Au3SnBi3 intermetallic in R-3 was studied in LDA, where its calculated energy band gap equals 0.00 eV.

Within HSE06, Pt4CoNi3Ga4 intermetallic in P-1 is found to have a calculated energy band gap of 0.00 eV.

A (110) film of RuCo2Al (about 8 Å thick, with Pt for the outermost Al) was studied in HSEsol, where its calculated energy band gap equals 0.00 eV.

Within SCAN0, Ra4Mg4Sb3PH4 in P3m1 is found to have a calculated energy band gap of 3.16 eV.

Within HSE06, the yttrium zinc germanide Y2Zn6Ge3 in P-62m is found to have a calculated energy band gap of 0.00 eV.

Within HISS, a film, in (110) orientation, of WIr3Co2 intermetallic (roughly 8 angstroms thick, using the ordered phase's crystallographic axes, outermost cobalt atoms replaced by nickel) is found to have a calculated energy band gap of 0.00 eV.

Within sX-LDA, CdSnAsSb in Cm is found to have a calculated energy band gap of 0.00 eV.

The (1 0 1) surface plane of lanthanum tantalum nitride La3Ta2N6 in I4/mmm (7.9 Å slab) was studied in HSE06, where its calculated energy band gap equals 0.16 eV.